Simulation summary

crystal  symmetry  case  theory  remark  result
α-Al2O3  R-3c  N on O's site next to Zr on Al's site, charge -1, spin 1/2, about C1 symmetry, nucleus: Al with 6 O at 1.80 to 2.02 Å, 3.21 Å from the atom with the most spin  hybrid DFT (HSE06)  the isotropic part lacks core polarization  ²⁷Al principal hyperfine constant A<sub>ii</sub> (smallest in magnitude) 7.60 MHz; intermediate-magnitude principal value of the ²⁷Al hyperfine tensor 9.21 MHz; aluminum-27 A-tensor principal value with the largest magnitude 10.2 MHz
Ta  Im-3m, No. 229  interstitial Br atom, Br absorbed from Br<sub>2</sub> gas into its preferred site, coordinated to 6 Ta  r²SCAN+rVV10 on rescaled r²SCAN geometries  not checked against measurements  energy of solution ΔE<sub>sol</sub> (ZPE not included) 3.58 eV; solution energy including r2SCAN zero-point energy 3.62 eV
substrate-free (100) film of beta-Ga<sub>2</sub>O<sub>3</sub> (C2/m) made up of 6 cationic layers  -  indexed on a 12.2 × 3.0 × 5.8 Å cell, 2×1 cell, bare, doped with 1 Mg for Ga and 1 interstitial H per 35 Å² cell, dopants in the outermost cation layer  one-shot HSE06 on r²SCAN+rVV10 orbitals and geometries  not checked against measurements  solution energy (taking up rock-salt MgO and H2O and giving off β-Ga2O3) -0.482 eV per Mg
a-In–Ga–Zn–O with cation ratio In:Ga:Zn = 1:4:1  -  O atom (bonded to 1 In, 1 Ga and 1 Zn; 3.39 Å from the defect) at interstitial H (charge -1; as a hydroxyl; nearest metals Ga at 2.4 Å, Ga at 2.4 Å, Ga at 2.5 Å, In at 2.6 Å and Ga at 2.8 Å)  LAK on r²SCAN geometries  such values missed their lab check; a learned potential made the glass; metals trap two of the electrons, and in HSE06 such forms are almost never as stable as charge +1; includes a lasting rearrangement of the glass  ¹⁷O C_Q -4.46 MHz
low quartz (O<sub>2</sub>Si)  -  C–As complex (C<sub>O</sub>–As<sub>Si</sub>), total spin moment of 2 μB in the +3 charge state and 1 μB in the +2 charge state, with a metastable structure in the +2 charge state  DFT (r2SCAN)  it has rearranged away from the named sites; one charge is never the lowest (negative U); the same atoms are lower as another defect; the spin is unsure; the pair isn't bound at some charges; an unsure charge correction; such values missed their lab check  E(q = +3, R<sub>eq</sub> of q = +2) − E(q = +3, R<sub>eq</sub> of q = +3) 1.22 eV; HR factor, q = +3, starting at the q = +2 geometry 41; effective harmonic phonon energy of the q = +3 potential energy curve in the +3/+2 configuration coordinate diagram 23 meV; E(q = +2, R<sub>eq</sub> of q = +3) − E(q = +2, R<sub>eq</sub> of q = +2) 1.49 eV; HR factor, q = +2, starting at the q = +3 geometry 42; effective harmonic phonon energy of the q = +2 potential energy curve in the +3/+2 configuration coordinate diagram 30 meV
diamond (111) (H-terminated apart from the reacting site)  -  reaction PH3(g) → PH2* + H* (dissociative adsorption) at two neighbouring top atoms (bare C and bare C), 0.88 nm² slab cell  transition-state theory on r²SCAN+rVV10  this method missed its lab check on barriers; a spin crossing wasn't calculated; a structure isn't fully relaxed; its electronic state is in doubt  log10 of the number of barrier crossings per second per free site from the gas at 1 Torr, 700 °C 4.3; log10 of the number of barrier crossings per second per free site from the gas at 1 Torr, 900 °C 4.3; log10 of the number of barrier crossings per second per free site from the gas at 1 Torr, 1100 °C 4.2
Si<sub>2</sub>H<sub>6</sub>* → 2 SiH<sub>3</sub>* at the Si-terminated tetragonal MoSi<sub>2</sub>(112) surface covered beforehand by 6.5 Br per square nanometre  -  simulation cell of 1.24 nm² in the surface plane  RPBE//rev-vdW-DF2  the surface itself rearranges; the layer rearranges into a higher form than its reference, and a lower one may exist; the layer has a lower arrangement that the search missed; DFT didn't follow the whole path  transition-state energy relative to the separately adsorbed products 1.59 eV
diamond cubic Si  Fd-3m  Ga on Si's site next to interstitial Ni, charge 0, spin 1/2, about Cs symmetry  PBEsol on HSE06 geometries  -  total net spin on gallium atoms 0.08 electrons; total net spin on nickel atoms 0.15 electrons; total net spin on silicon atoms 0.77 electrons
Ga3AlP4  P-43m  Pd on Al's site, an ordered alloy  r²SCAN with HSE06 band edges  -  ZPL of the conduction-band-to-defect transition (initial charge state 0) 1.34 eV; Franck–Condon shift for electron capture at charge 0 0.20 eV; average phonon energy for electron capture in charge state 0 29 meV; lower-bound estimate of the Huang–Rhys parameter S for electron trapping in charge state 0 6.9; classical activation energy for non-radiative electron capture by a centre of charge 0 1.66 eV; emission linewidth at 300 K for electron capture by the 0 charge state 0.25 eV
reaction NiCp2* → Ni(cyclo[CCHCHCHCH])(Cp)* + H* on Al-terminated Ni2Al3(10-11)  -  -  RPBE//rev-vdW-DF2  -  forward activation barrier from the adsorbed reactant 1.38 eV; transition-state energy referenced to the vapour-phase reactant 0.54 eV
phosphorus interstitial in the subsurface region of Ir(100)  -  P: 1.7 at./nm², strongest-binding site ≤ 2.15 Å deep  RPBE on rescaled rev-vdW-DF2 geometries  the same calculation in rev-vdW-DF2 missed its lab check on pure metals; the real surface reconstructs, unlike this one; a host atom moved far off its site; reference state: not fully relaxed  energy relative to the adsorbed state P* 2.86 eV
reaction [Sn(C<sub>6</sub>H<sub>4</sub>O<sub>2</sub>)(OH)<sub>2</sub>(H<sub>2</sub>O)<sub>2</sub>] + C<sub>6</sub>H<sub>6</sub>O<sub>2</sub> ⇌ [Sn(C<sub>6</sub>H<sub>4</sub>O<sub>2</sub>)<sub>2</sub>(H<sub>2</sub>O)<sub>2</sub>] + 2 H<sub>2</sub>O in aqueous solution  -  ligand, in any protonation state: catecholate  ωB97M-V/SMD//B3LYP-D4 with 12 explicit outer waters  not checked against measurements, and ωB97M-V/SMD's mean absolute error on binding constants is 2.5 log units  log K at 25 °C 1.6; standard molar Gibbs energy of reaction at 25 °C -9.4 kJ/mol
reaction Ta(cyclo[CCHCHCHCH])(CO)4* → Ta(CO)4* + cyclo[CCHCHCHCH]* on N-terminated ε-TaN(10-11)  -  -  harmonic transition-state theory on optB88-vdW//rev-vdW-DF2  the same calculation in rev-vdW-DF2 missed its lab check on barriers  common logarithm of the rate constant of the back reaction in s⁻¹ per site, at 300 °C and unit coverages -3.5
amorphous Ga-Zn-O with Ga:Zn = 2:1  -  O atom (neighbours Ga at 1.83 Å (which has 4 O), Ga at 1.86 Å (3 O), Zn at 2.09 Å (5 O); 3.73 Å from the defect) at an O vacancy holding one H (charge 0; as H on metal; the missing O was bonded to 2 Ga and 1 Zn; nearest metals Ga at 1.8 Å, Ga at 2.0 Å, Zn at 2.4 Å, Ga at 3.6 Å and Ga at 3.6 Å)  HSE06 on r²SCAN geometries  not checked against measurements; a learned potential made the glass; it may ionize in a larger cell; this form is never the stable one in HSE06  ¹⁷O a<sub>iso</sub> -85.0 MHz; principal value of A(¹⁷O) with the smallest magnitude -72.0 MHz; ¹⁷O hyperfine principal value (intermediate in magnitude) -73.0 MHz; principal ¹⁷O hyperfine coupling constant of largest magnitude -109 MHz
zinc blende Si<sub>0.5</sub>Ge<sub>0.5</sub>  F-43m, No. 216  F–vacancy complex (F<sub>i</sub>–V<sub>Si</sub>), ordered compound, not a random alloy, M<sub>tot</sub>(q = 0) = 1 μB, M<sub>tot</sub>(q = -1) = 2 μB  DFT (r2SCAN)  the same atoms are lower as another defect; the spin is unsure; from an extrapolated curve; such barriers missed their lab check, and real ones can be far lower  classical barrier to hole trapping by the defect in charge state -1, from configuration-coordinate curves 0.38 eV
borophosphosilicate glass with three B and two P to 14 Si (modelled as Si28B6P4O75)  -  reaction B-O + HBr → B-Br + H-O of one molecule with one B-O bond, at one 1.35 Å bond picked for a low product, with the attacked B bonded to 3 O, and the leaving O to 1 B and 1 Si at an angle of 134° to the bond  r²SCAN+rVV10  this method missed its lab check on reaction energies; the glass is a bond-switching model; the attacked bond doesn't fully break  G(products) − G(reactants) at 25 °C with each gas at 1 bar 0.22 eV; G(products) − G(reactants) at 400 °C with each gas at 1 bar 0.85 eV; G(products) − G(reactants) at 900 °C with each gas at 1 bar 1.65 eV